Simulation summary

compound; space group; method; enthalpy of formation [eV per atom]
Al2Tc2LaB; P4/mmm; r²SCAN; -0.5
MnPb2I6; P-31m; r²SCAN+U+rVV10; -0.8
BaPtTaO6; P312; r²SCAN; -2.1
NpNi2NaO6; R3; r²SCAN+U; -2.0